Calculations on ordered BeTe0.5Se0.5 (P-4m2, #115) with DFT-r2SCAN yield a B_0 of 68 GPa.
With Boltzmann equation in PET-MAD, on a structure that the potential relaxed and DFT didn't, we obtain for CuAl2SbTe2 (I-4m2) (temperature: 300) an orientationally averaged κ_ph at T = 300 K from the BTE with MLIP force constants of 15.00 W/mK, a BTE-calculated κ_latt in the direction of easiest heat flow at 300 K (ML interatomic potential) of 16.90 W/mK, a lattice thermal conductivity along the least conductive direction at 300 K (BTE, machine-learned potential) of 11.21 W/mK, a κ_L anisotropy (max/min) at 300 K from the phonon BTE with an ML potential of 1.51, an average lattice thermal conductivity without isotope scattering at 300 K from the Boltzmann transport equation with a machine-learned interatomic potential of 15.45 W/mK and a mean relative phonon linewidth at 300 K (BTE, machine-learning potential) of 0.95 %.
With r2SCANh, we obtain for Sr5As2O2 (Ima2, #46) a magnetization M of 0.00 μB per atom.
Calculations on Li3MgSbO5 (P-1) with DFT-r2SCAN yield a formation energy per atom of -2.23 eV/atom.
With DFT-PBEsol, we obtain for Y3CS (C2, #5) a ρ of 4.82 g/cm3, a signed distance to the hull of all other phases (positive above) of 35 meV atom⁻¹ and a DOS at the Fermi level of 0.44 per eV per atom.
Calculations on In4Te2Se (Pnnm, #58) with r2SCAN+rVV10 yield a V/N of 30.7 A^3/atom.
Calculations on Ca3Mg5Zn10 (Cc, #9) with DFT-r2SCAN yield a B_0 of 54 GPa.
With DFT-r2SCAN, we obtain for CaCr2O7 (P21, #4) a B_0 of 13 GPa.
With a calculation of effective masses (r2SCAN on HSE06's structure, without spin-orbit coupling), we obtain for Sn2OF2 (C2/m, #12) an electron density-of-states effective mass of 1.87 mₑ, a density of states effective mass of holes m_dh of 3.25 mₑ, an average effective mass of holes of 1.29 mₑ, a smallest vertical gap to the next band up among states near the conduction band edge of 0.15 eV, an effective electron mass m_n* in the direction of lowest mass of 0.82 mₑ and an effective electron mass m_n* in the direction of largest mass of 1.83 mₑ.
Calculations on LiZnP (F-43m, #216) (temperature: 300) with DFT-HSE06 yield a lattice thermal conductivity along the most conductive direction at 300 K from the Boltzmann transport equation with HSE06 of 9.18 W/mK, an isotropic average of κ_l at 300 K in the absence of isotopic disorder (HSE06 Boltzmann transport calculation) of 9.40 W/mK, a 4ph share of the total scattering rate of heat-carrying phonons at 300 K (HSE06 phonon BTE) of 6.0 %, a κ-weighted median phonon MFP (HSE06, BTE, 300 K) of 128.4 nm, a κ_ph(300 K) along a from HSE06 Boltzmann transport calculations of 9.18 W/mK and a lattice contribution to the thermal conductivity along b at 300 K (Boltzmann transport, HSE06 hybrid functional) of 9.18 W/mK.
Calculations on Ge2Si4As (P-3m1, #164) (temperature: 300, mass of: As, mass: 30.0) with Boltzmann equation in r2SCAN+D4, with As's mass set to 30 yield a relative coherence contribution to the lattice thermal conductivity at 300 K (BTE, r2SCAN, one element's mass changed) of 0.34 %, a r2SCAN BTE 4ph share of heat-carrying phonon scattering at T = 300 K with mass substitution on one element of 6.1 %, a Λ_50 at 300 K (phonon BTE, r2SCAN, mass of one element changed) of 141.8 nm, a r2SCAN phonon thermal conductivity in the a direction at 300 K from Boltzmann transport theory with one element's mass artificially altered of 55.75 W/mK, a phonon thermal conductivity along the b axis at T = 300 K from r²SCAN Boltzmann transport calculations with the mass of one atomic species modified of 55.75 W/mK and a c-axis lattice thermal conductivity at 300 K from the Boltzmann transport equation in r2SCAN with the atomic mass of one element altered of 4.09 W/mK.
Calculations on TiNb3O (P4/nmm, #129) with DFT-PBEsol yield a B_0 of 195 GPa.